At the r2SCAN level, Al(CO3)F (P-62c) shows a formation energy of -2.44 eV/atom.
At the r2SCAN level, Sr2NiTeO6 (Fm-3m) shows a largest atomic moment of 1.64 μB, a magnetisation of 0.00 T and a lead of parallel spins over the best other order of -53 meV per magnetic atom.
According to PBE, W3Mo2Re2C7 (C2) has a shear modulus of 283 GPa and a Young's modulus of 682 GPa.
At the r2SCAN level, Mg2TaO3(BO3) (Cmcm) shows a magnetic moment of 0.00 μB/atom.
At the r²SCAN+rVV10 level, LuAgOTe (P4/nmm) shows a volume of 19.4 Å³/atom.
According to RPBE, Gd(OH)3·H2O (P21) (compare: mixture) has a volume in RPBE of 9.97 Å³ per atom, a formation energy in RPBE of -1.505 eV per atom and a largest moment on an atom in RPBE of 6.86 μB.
At the r²SCAN+U level, Rb2CuMnF6 (I4/mmm) shows a density of 4.59 g/cm³ and an energy above competing phases of -2 meV/atom.
According to r2SCAN, FeCo2Pd (Fm-3m) has a volume of 12.5 Å³/atom.
According to r2SCAN, the (001) surface of Pd3B (Pnma) has a surface energy of 1.48 J/m2.
At the r2SCAN level, NaAgPb2F6 (R3) shows a formation energy of -2.33 eV/atom.
At the r2SCAN level, SrAg4In4 (P4/nbm) shows a volume of 24.6 Å³/atom.
At the HSE06 level, RaBiCuS3 (P4/nmm) shows a calculated least direct gap of 0.65 eV.
According to r²SCAN+rVV10, Ca2RuO3I (Cmcm) has a largest atomic moment of 0.58 μB, a magnetisation of 0.00 T and a lead of parallel spins over the best other order of -46 meV per magnetic atom.
According to r2SCAN, Sr2Th3Pa2O13 (R-3m) has a calculated band gap of 2.70 eV.
According to HSE06, ScBe2CN (P3m1) has a calculated least direct gap of 2.65 eV.
At the r2SCAN level, Mg3Rh3PtBi (R-3m) shows a volume of 15.9 Å³/atom.